First-principles data

an optimally tuned hybrid (PBE-based, with a spin-orbit correction) predicts that Ga2BaGeS6 [P1, #1] has an excess of the minimum direct energy gap over E_g as predicted by the optimally tuned hybrid of 0.08 eV.
DFT (r2SCAN) gives V3Na5O8 [F222, #22] a site magnetic moment (max.) of 1.17 Bohr magnetons, a magnetic polarization J of 0.28 T and an energy advantage of parallel spin alignment over the best alternative arrangement of 9 meV per magnetic atom.
hybrid DFT (HSE06) gives Sr2Bi2O2Se3 [C2/m] a theoretical direct gap E_g^dir of 1.75 eV.
hybrid DFT (HSE06) gives Bi2ZnTiO6 [P4mm] a net magnetic moment μ of 0.00 μB per atom.
HSEsol gives SnAg2Te2 [P4/nmm, #129] a net magnetic moment μ of 0.00 μB per atom.
DFT (PBE) gives Pd2Mn [Pnma, #62] a net magnetic moment μ of 0.00 μB per atom.
DFT (r2SCAN) gives SnNiRbO4 [C2/m, #12] a site magnetic moment (max.) of 1.61 Bohr magnetons, a magnetic polarization J of 0.00 T and an energy advantage of parallel spin alignment over the best alternative arrangement of -6 meV per magnetic atom.
DFT (r2SCAN) predicts that Rh2CaAs2 [I4/mmm, #139] (spin-paired calculation) has a calculated density of 7.35 g/cm^3, an E_coh per atom of 4.58 eV atom⁻¹ and a DOS(E_F) of 0.62 per eV per atom.
hybrid DFT (HSE06) gives NbSeBr3 [P2/c] a theoretical direct gap E_g^dir of 1.82 eV.
PBEsol+DMFT at 600 K with a fixed double counting predicts that Fe2VGa [Fm-3m] (double counting: fixed, kelvin: 600) has a magnetic-ion PDOS normalized to the total DOS at the poorer DMFT gap edge (0 when the gap is absent or determined by a wide band) of 0.0 %.
DFT (r2SCAN) predicts that CsNa2H3 [I4/mmm] has a volume of 19.5 Å³ per atom.
DFT (PBE) predicts that MnSbS [P21/c, #14] (spin-paired calculation) has a theoretical band gap E_g of 0.00 eV.